Task: estimate the HISS result for B2 cobalt monosilicide.
Answer: near-Fermi-level density of states (DOS, window half-width ≈ 0.4 eV) 0.088 states/eV per atom, spin polarization ratio near the Fermi energy 48.45 % and maximum local spin moment 1.098 μB

Task: estimate the N12 result for In3S4 (I4_1/amd, tetragonal).
Answer: near-Fermi-level density of states (DOS, window half-width ≈ 0.4 eV) 0.346 states/eV per atom

Q: What does MACE-MPA-0 (machine-learned potential) give for ZrPt4Hg3Au (Fmm2) (remark: doubtful: it relaxed to a cell whose proportions differ from the given one's by over 8%)?
A: The formation energy per atom is -0.15 eV per atom.

Task: estimate the r²SCAN result for Sc3SiSe2 (010) (C2/c, monoclinic) (thickness t = 11.4 Å).
Answer: calculated band gap Eg 0.00 eV